Computed values

Fe4Ir3Ni in C2/m, No. 12; DFT (PBEsol) (remark: not the ground state); density of states within about 0.4 eV of the Fermi energy: 1.249 states/eV per atom; spin polarization near the Fermi level: 11.53 %; maximum atom-resolved spin moment: 2.154 μB
1T-niobium diselenide; r²SCAN+D3(BJ); density of states within about 0.4 eV of the Fermi energy: 0.539 states/eV per atom
WMn4Ru in F-43m; MS1 (remark: doubtful: the average over energy may be far from the value at the Fermi level itself, and can even change the other way); density of states within about 0.4 eV of the Fermi energy: 1.089 states/eV per atom
Fe3GaSi2 in P6/mmm, No. 191, Co_Fe, 16.7% Co doping; optB86b-vdW; density of states within about 0.4 eV of the Fermi energy: 0.693 states/eV per atom; spin polarization near the Fermi level: -53.84 %; total magnetization of the cell: 6.981 μB; maximum atom-resolved spin moment: 1.466 μB
β-Mn-type Mo3Al2C, Nb_Mo, 1 out of 12; DFT (PBEsol) (remark: doubtful: the cells may differ in a second way, such as a distortion that only some of them made, so their differences needn't come from the stated change); density of states within about 0.4 eV of the Fermi energy: 0.616 states/eV per atom
BaAg2Bi2 in Cmme, In substituting for Bi (5-fold site), 1 in 12; DFT (PBEsol) (remark: doubtful); density of states within about 0.4 eV of the Fermi energy: 0.333 states/eV per atom
Ba4SrCa3 in P4/mmm; optB88-vdW; density of states within about 0.4 eV of the Fermi energy: 1.433 states/eV per atom
fluorite-type PtSn2 in Fm-3m, Ta substituting for Pt, 1 in 8; DFT (PBEsol); density of states within about 0.4 eV of the Fermi energy: 0.441 states/eV per atom
Y4Au3Zn in Pmm2, No. 25, Vac_Zn×, 32 atoms/cell; DFT (PBEsol); density of states within about 0.4 eV of the Fermi energy: 0.831 states/eV per atom
CSi3 in Cmme, No. 67; r²SCAN+rVV10; density of states within about 0.4 eV of the Fermi energy: 0.130 states/eV per atom
Ba3AlSb2O9 in P-3m1; r2SCAN meta-GGA; density of states within about 0.4 eV of the Fermi energy: 0.063 states/eV per atom
CuAl7 in Fm-3m, No. 225, Cu_Al× (next to 10 Al and 2 Cu), 64 atoms/cell; optB86b-vdW; density of states within about 0.4 eV of the Fermi energy: 0.381 states/eV per atom
Sc2IrCo in P4/mmm, No. 123; DFT (PBEsol); density of states within about 0.4 eV of the Fermi energy: 0.412 states/eV per atom; spin polarization near the Fermi level: 12.18 %; maximum atom-resolved spin moment: 0.356 μB
delafossite PtCoO2, P_O, 1 out of 14; HSE06 hybrid DFT; density of states within about 0.4 eV of the Fermi energy: 0.106 states/eV per atom
Mg3Hf2 in R-3m, No. 166, Vac_Hf×, 35 atoms/cell; DFT (PBEsol); density of states within about 0.4 eV of the Fermi energy: 0.669 states/eV per atom
LiCu3 in Pm-3m, No. 221; WC; density of states within about 0.4 eV of the Fermi energy: 0.296 states/eV per atom
CaAu5Ga in I-4m2; DFT (PBEsol); density of states within about 0.4 eV of the Fermi energy: 0.358 states/eV per atom
Sc5RhAu4 in P4/mmm, No. 123; rMS-RPBEl; density of states within about 0.4 eV of the Fermi energy: 0.652 states/eV per atom
Zr3Co in Cmcm; DFT (PBEsol); density of states within about 0.4 eV of the Fermi energy: 1.137 states/eV per atom
Pt2AuCu5 in I4/mmm, No. 139, Pd_Cu (next to 8 Cu and 4 Pt), 1 out of 20; vdW-DF2; density of states within about 0.4 eV of the Fermi energy: 0.404 states/eV per atom
AgInSn in F-43m, No. 216; r2SCAN meta-GGA (remark: doubtful); density of states within about 0.4 eV of the Fermi energy: 0.319 states/eV per atom
Ag2CuSiS4 in I-4, No. 82, Cu_Si×, 32 atoms/cell; DFT-LDA (remark: doubtful: the average over energy may be far from the value at the Fermi level itself, and can even change the other way); density of states within about 0.4 eV of the Fermi energy: 0.575 states/eV per atom
Hf3Si2 in P4/mbm, No. 127, Rh_Si, 1 out of 12; OFR2; density of states within about 0.4 eV of the Fermi energy: 0.701 states/eV per atom
Ba2Pd4ZnAs3 in P-4m2, No. 115, Zn_As× (4-fold site), 30 atoms/cell; HSE06 hybrid DFT; density of states within about 0.4 eV of the Fermi energy: 0.416 states/eV per atom
Co5Pd4Ni3 in Cm, No. 8, Vac_Co× (next to 6 Co, 1 Ni and 5 Pd), 36 atoms/cell; r2SCAN meta-GGA; density of states within about 0.4 eV of the Fermi energy: 0.959 states/eV per atom; spin polarization near the Fermi level: -72.13 %; total magnetization of the cell: 37.34 μB; maximum atom-resolved spin moment: 2.090 μB
Nb3Ni2 in I4/mmm, neutral Ni-on-Nb antisite (14-fold site), 25-atom cell; AM05; density of states within about 0.4 eV of the Fermi energy: 1.036 states/eV per atom
BaCaRh2Ge2 in P4mm, No. 99; AM05; density of states within about 0.4 eV of the Fermi energy: 0.532 states/eV per atom
Ti2Ni2Sn in P4_2/mnm, No. 136; HSE12s; density of states within about 0.4 eV of the Fermi energy: 0.381 states/eV per atom
YCo3Cu2 in P6/mmm, neutral Cu vacancy, 36-atom cell; r2SCAN meta-GGA; density of states within about 0.4 eV of the Fermi energy: 0.658 states/eV per atom; spin polarization near the Fermi level: -42.14 %; total magnetization of the cell: 26.22 μB; maximum atom-resolved spin moment: 1.744 μB
Ga3AlN2As2 in Pm, No. 6, Al_As× (next to 1 Al and 3 Ga), 32 atoms/cell; r2SCAN meta-GGA; density of states within about 0.4 eV of the Fermi energy: 0.117 states/eV per atom
Pt2B in P6_3/mmc, No. 194, Te_B, 1 out of 8; DFT (PBEsol); density of states within about 0.4 eV of the Fermi energy: 0.466 states/eV per atom
Ca2Pt3CuGa4 in P-4m2, No. 115, Ca_Pt× (4-fold site), 30 atoms/cell; HSE06 hybrid DFT; density of states within about 0.4 eV of the Fermi energy: 0.407 states/eV per atom